Computed values

With HSE06, we obtain for a (11-20)-oriented surface of BaGeOsO6 [P312] (slab thickness = 7.7 Å) an ionization energy of 6.73 eV.